Simulation summary

| crystal | case | functional | remark | result |
|---|---|---|---|---|
| gas-phase elimination of an atomic bromine anion from MoBr₃⁻ to leave MoBr₂ | - | ωB97M-V//ωB97X-D3(BJ) | not checked against measurements | E_diss at 0 K 2.74 eV |
| clean Si(001)-(2×1) surface with Ge as the topmost atomic layer | reaction As (second layer) + Ge (top layer) → As (top layer) + Ge (second layer) (direct exchange between the top two layers; the two bonded atoms swap places directly, with no adatom or vacancy to help), 2.36 nm² surface cell | transition-state theory on HSE06-D3(BJ)//r²SCAN+rVV10 | not checked against measurements; its electronic state is in doubt | log10 k (k in s⁻¹) at 400 °C 0.7; log10 k (k in s⁻¹) at 600 °C 3.6; log10 k (k in s⁻¹) at 800 °C 5.4; log10 k (k in s⁻¹) at 1000 °C 6.6 |
| the gas-phase reaction NiF → Ni + F | - | CCSD(T)//PBE0-D3(BJ) | a ground state's spin is unsure; a large T1 diagnostic; the program warned about an electronic state | bond dissociation enthalpy, ΔH_298 391.0 kJ mol⁻¹ |
| reaction Co(tmeda)Cl2* + SiCl3* → Co(tmeda)Cl* + SiCl4* on Co/Si-terminated CoSi(100) | tmeda: tetramethylethylenediamine | r²SCAN+rVV10//rev-vdW-DF2 | the same calculation in rev-vdW-DF2 missed its lab check; the energy of spin polarization is rev-vdW-DF2's; the saddle has no imaginary mode on a rigid slab; may be too high, as its change with spin is borrowed; the barrier may be far too high, as the path may not begin at the reactant's lowest pose; the slab's lower magnetic state isn't used | activation energy relative to the separately adsorbed reactants 2.30 eV |